First-principles data

formula	symmetry	case	method	remark	result
pristine β-Ga2O3(010)	-	surface O atom (bonded to 2 Ga, and to Al of the adsorbate; 0.2 Å below the adsorbate-free surface's top heavy atom; one of 2 alike) beside reacted AlMe2(OiPr) (split into C4H10AlO (on Ga and O) and CH3 (on Ga)), coverage 0.73 per nm²	PBEsol ΔSCF on r2SCAN+rVV10 geometries	its lab check passed, but had no case like this; the surface is metastable, as it has a lower form; other products may be lower	O 1s core ionization energy (relative to the vacuum level of the surface with no adsorbate, calibrated using one experimental peak) 536.34 eV; O 1s CLS relative to the substrate component -0.08 eV
silicon	-	Se–Ge defect pair (Se_Si–Ge_Si), net spin 1 μB at charge +1 and 0 μB at charge 0	DD-r2SCAN	such values missed their lab check	Franck–Condon relaxation energy in charge state +1 after a vertical transition from charge state 0 0.02 eV; Huang–Rhys factor in charge state +1, starting from the geometry of charge state 0 0.55; effective phonon energy ħΩ in charge state +1, along the +1/0 configuration coordinate 35 meV; Franck–Condon relaxation energy in charge state 0 after a vertical transition from charge state +1 0.02 eV; Huang–Rhys factor in charge state 0, starting from the geometry of charge state +1 0.55; effective phonon energy ħΩ in charge state 0, along the +1/0 configuration coordinate 34 meV
dinickel silicide	Pnma	sodium impurity atoms dissolved, rich limits set by the pure elements or spontaneous vacancies, ignoring other compounds	r²SCAN	not checked against measurements; the whole cell distorts, so it may depend on the cell's size; this route is in doubt	Q_int (equilibrium, Ni-rich, from the most stable site) 5.24 eV; Q_int (equilibrium, Si-rich, from the most stable site) 4.86 eV
Ru(0001) fully covered with fcc-site H	-	C atom (in a molecule with no bond to the surface; bonded to N and 2 C; C-N 1.36 Å, C-C 1.40 to 1.41 Å) of intact adsorbed benzotriazole, coverage 0.99 per nm²	RPBE ΔSCF on r2SCAN+rVV10 geometries	not checked against measurements; a charge-transfer final state, so the main line may lie higher	core-level C 1s binding-energy shift (relative to C bonded to N and 2 C in gaseous benzotriazole, 1.36, 1.39 and 1.41 Å from its heavy neighbours, after adding the adsorbate-free surface's work function) -1.26 eV
amorphous Ga-Zn mixed oxide with a molar Ga-to-Zn ratio of 1:5	-	O atom (bonded to 1 Ga and 2 Zn at 1.82 to 1.91 Å), defect-free, quenched sample 5	r2SCAN with semicore states	such values missed their lab check; a learned potential made the glass	¹⁷O quadrupole coupling constant (C_Q) 5.06 MHz
free-standing (010) slab of polar orthorhombic (Pca21) ZrO2 with 6 cation layers	-	polar axis c, with 2 × (O replaced by 2 F) on each face per 27 Å² cell	LDA on r2SCAN+rVV10 geometries	not checked against measurements; the bare film is only metastable; it may have no barrier to the lower form; only metastable	E_sub per substitution of 2 F for one O on the pristine slab, using HF and producing H2O (negative when energetically favoured) -2.496 eV
cubic yttria	Ia-3	H–Si defect pair (H_i–Si_Y), charge +2, C1 symmetry, local vibrational mode: the 2nd highest of 7, a bend or wag of H across its bond to O	PBEsol at r2SCAN's lattice	-	harmonic wavenumber 983 1/cm
θ-TaN(0001), with a full layer of NH in the places of the next N	-	reaction N-Ta(NMe2)4* + H → N-Ta(NMe2)3(NMeCH2)* + H2 (hydrogen abstraction by a radical; following N-H* + Ta(NMe2)5 → N-Ta(NMe2)4* + HNMe2; the grafted Ta is bonded to one N of the surface), 0.89 nm² cell	r2SCAN+rVV10	-	R(H-H) in the transition-state geometry, new bond 1.17 angstrom; TS bond length of the C–H bond that is cleaved 1.20 angstrom; lower bound on the TS imaginary frequency 597 1/cm
baddeleyite-type hafnia	-	Sr–Ba defect pair (Sr_Hf–Ba_Hf), in its lowest form at each charge	r²SCAN	not checked against measurements	charge-state -2 relaxation volume, Fermi level pinned to the valence band edge 31.0 Å^3; relaxation volume in charge state -2 with the Fermi level at the conduction band minimum 29.2 Å^3; rate of change of the formation energy with equibiaxial tensile strain in (001), charge -2, Fermi level at the top of the valence band -574 meV/%; linear coefficient of E_f(ε) for uniaxial stress in the [100] direction, ε > 0 in tension, charge state -2, εF at the VBM -305 meV/%
Mg at the Σ3 (111)[1-10] symmetric tilt grain boundary (coherent twin) in fcc Rh	-	substituting for Rh, 5.33 solute atoms per nm²	r²SCAN	-	nearest-neighbor Mg-Rh distance (shortest) 2.69 angstrom; Q_Bader of solute Mg 1.61 e; Δδn (normal expansion, relative to clean GB) 0.05 angstrom
aluminum nitride	-	Be–B defect pair (Be_Al–B_Al), charge -1, atom: N with 1 B at 1.62 Å, 2 Al at 1.91 Å and 1 Be at 1.98 Å, 1.6 Å from the defect	r2SCAN ΔSCF	such values missed their lab check	N 1s core-level binding energy shift from the defect-free crystal -0.72 eV; N 1s BE shift due to initial-state effects, relative to the perfect lattice -0.55 eV; core-hole screening component of the nitrogen 1s XPS chemical shift vs. the defect-free crystal -0.17 eV
near-surface outward diffusion of atomic H in the Sc-terminated ScSi(010) slab	-	axes c < a < b, the most weakly bound atom of an adsorbed layer of 10.3 H atoms/nm² (6 per cell), with the others left on the surface, from its most stable site 2.15 to 4.3 Å deep to that up to 2.15 Å deep	BEEF-vdW on rescaled rev-vdW-DF2 geometries	not checked against measurements	Ea (overall, without ZPE) 0.85 eV
indium(III) oxide	Ia-3	bixbyite-type structure, in shear on (011) along [100], other stresses relaxed	r²SCAN	-	true shear stress at a shear strain of 1.4% 0.92 GPa; true shear stress at a shear strain of 3.5% 2.28 GPa; true shear stress at a shear strain of 7% 4.52 GPa; true shear stress at a shear strain of 10.5% 6.70 GPa; true shear stress at a shear strain of 14% 8.77 GPa; true shear stress at a shear strain of 17.5% 10.6 GPa
beta-silicon nitride	-	Ge–C defect pair (Ge_Si–C_Si), in its lowest form at each charge	r²SCAN	the supercell may bias an open shell's anisotropy; not checked against measurements	lowest diagonal component of the elastic dipole tensor in its principal axes, for charge state -1 and a Fermi level at the valence band edge (positive if it swells the crystal) -7.1 eV; intermediate principal double-force moment of the defect (elastic dipole, positive = expansive), charge -1, Fermi level at the top of the valence band -3.4 eV; most positive principal value of the elastic dipole tensor for charge state -1, Fermi level pinned at the VBM (positive for an expansive defect) 13.2 eV
gas-phase reaction RhCl3 + PH3 → Rh(PH2)Cl2 + HCl	-	-	r2SCAN-D4//ωB97X-D3(BJ)	the same calculation in ωB97M-V missed its lab check on activation energies; the saddle lies below the separated products; a ground state's spin is unsure	enthalpy of the singlet transition state relative to the separated reactants at 298 K -98.2 kJ mol⁻¹
lone W ad-atom on Mo(211)	-	-	transition-state theory on PBEsol with r2SCAN+rVV10's prefactor	the same calculation in r2SCAN+rVV10 missed its lab check on barriers; the adatom is metastable, as it's lower once it enters or rearranges the surface	surface-diffusion hop rate per path, second-lowest-barrier direction, 25 °C 6.3e-35 s⁻¹; surface-diffusion hop rate per path, second-lowest-barrier direction, 100 °C 1.3e-25 s⁻¹; surface-diffusion hop rate per path, second-lowest-barrier direction, 250 °C 5.7e-15 s⁻¹; surface-diffusion hop rate per path, second-lowest-barrier direction, 400 °C 4.4e-09 s⁻¹
C_Si–H complex near the SiO2/Si(001) interface (model 3)	-	3.6 Å into the Si from interface 1	HISS	one site in one model; the same calculation in HSE06 missed its lab check	(+1/0) charge transition level above the Si VBM 0.06 eV; (0/-1) charge transition level above the Si VBM 1.17 eV
amorphous In-Ga-Zn oxide (In:Ga:Zn = 1:3:6)	-	Zn atom (with a share of the trapped electrons; neighbours O at 1.99, 2.05 and 2.05 Å; nearest metal Zn at 2.51 Å; 4.37 Å from the defect) at interstitial H (charge -1; as a hydroxyl; nearest metals Zn at 2.5 Å, Ga at 2.5 Å, Zn at 2.5 Å, Ga at 2.7 Å and Zn at 3.0 Å)	LAK ΔSCF on r2SCAN geometries	not checked against measurements; a learned potential made the glass; metals trap two of the electrons, and in HSE06 such forms are almost never as stable as charge +1; includes a lasting rearrangement of the glass; without the cell's charged background, about 0.2 eV higher per unit of positive charge	Zn 2p XPS binding energy shift vs. the mean over Zn atoms in the defect-free film -0.02 eV
hydroxylated α-cristobalite SiO2(101) (single silanols, 4.9 OH/nm²)	-	Cl atom (in C3H9ClSbSiTe; bonded to Sb) of the adsorbed product of the step O-SbCl2* + Te(SiMe3)2 → O-SbCl(Te(SiMe3))* + SiMe3Cl (earlier: SbCl3 binds at O-H and loses Cl as HCl), coverage 0.61 per nm²	r2SCAN ΔSCF on r2SCAN+rVV10 geometries	its lab check passed, but had no case like this; the product may have lower forms; less sure, as electrons probably drifted into a level that the hole pulls down	Cl 2p3/2 core ionization energy (relative to the vacuum level of the surface with no adsorbate, calibrated using one experimental peak) 204.28 eV
HZO	Pc	H–W defect pair (H_i–W_Hf), polar orthorhombic phase, Hf and Zr in alternate (001) planes, charge -1, spin 1, about C1 symmetry, nucleus: Hf with 7 O at 2.04 to 2.28 Å, 3.34 Å from the atom with the most spin	HSE06	hardly checked against measurements for such a metal; the isotropic part lacks core polarization	¹⁷⁷Hf HFC principal value Aii (lowest in magnitude) 3.87 MHz; principal component of A(¹⁷⁷Hf) with the second-largest magnitude 4.28 MHz; principal component of A(¹⁷⁷Hf) with the largest absolute value 4.92 MHz
indium gallium zinc oxide	R3m	substitutional Ag on the In site, ordered model, neutral, 2 unpaired electrons, 1e20 defects/cm³, averaged over directions	r2SCAN + T-matrix and Boltzmann transport	this method missed its lab check; leaves out scattering by the defect's spin or reorientation; the change in the bonds probably reaches beyond the atoms calculated; the real, disordered material conducts heat much less well	κ_lat at 300 K with boundary scattering (L = 20 nm) 5.55 W/(m·K); κ_lat at 300 K with boundary scattering (L = 100 nm) 9.82 W/(m·K); κ_lat at 300 K with boundary scattering (L = 1000 nm) 16.4 W/(m·K)
beryllia	P6_3mc	wurtzite structure, in tension along [0001], other stresses relaxed	r²SCAN	-	lateral strain in the [2-1-10] direction at 11.2% elongation -0.9 %; lateral strain in the [2-1-10] direction at 12.5% elongation -0.9 %
a-InGaZnO (In:Ga:Zn = 3:2:1)	-	random atom, defect-free	r2SCAN ΔSCF	not checked against measurements; a learned potential made the glass	Zn 2p XPS binding-energy shift from the element's mean in the defect-free film (16-site average) -0.01 eV; Zn 2p chemical shift with respect to the average Zn 2p binding energy in the defect-free film, lowest of 16 sites -0.47 eV; Zn 2p chemical shift with respect to the average Zn 2p binding energy in the defect-free film, highest of 16 sites 0.32 eV; 1-standard-deviation spread of the Zn 2p XPS chemical shift over 16 sites 0.21 eV; site-averaged Zn 2p CLS in 4-fold oxygen coordination (9 sites, site BE minus mean Zn BE in the defect-free film) 0.09 eV; site-averaged Zn 2p CLS in 5-fold oxygen coordination (6 sites, site BE minus mean Zn BE in the defect-free film) -0.17 eV
organosilicate glass (SiCOH) in porous form (methyl:Si = 2:3, cell formula Si27C18O45H54)	-	reaction Si-CH3 + HBr → Si-Br + CH4 of one molecule with one Si-CH3 bond, at one 1.84 Å bond picked for a low product, with the attacked Si bonded to 3 O and 1 C, and the leaving C to 3 H and 1 Si at angles of 110°, 111° and 111° to the bond	rev-vdW-DF2 on r2SCAN+rVV10 geometries	the same calculation in r2SCAN+rVV10 missed its lab check on reaction energies; the glass is a bond-switching model	overall reaction energy from the separated molecule and glass to the reacted glass and gaseous by-product (negative if exothermic) -0.99 eV